DFT results

crystal & symmetry & system & functional & result \\
\hline
tetragonal CuAgRbBr₄ & P4/nmm & - & r2SCAN meta-GGA & density 3.902 g/cm³; mean distance to the nearest neighbour 2.689 Å; lattice constant a 7.246 Å; lattice constant c 9.344 Å \\
monoclinic Rb₄Si₂GeCS₂ & Cm & +0.8% uniaxial strain along [100] & HSE06@PBE & calculated smallest direct gap 1.691 eV \\
trigonal SnZrHfSe₆ & P3m1 & +1% biaxial strain in the (0001) plane & PBE0@PBE & calculated band gap 1.6 eV \\
monoclinic ordered Si₁.₅Ge₀.₅C & Cm & - & PET-MAD-S 1.6 (machine-learned potential) & bulk modulus 154 GPa \\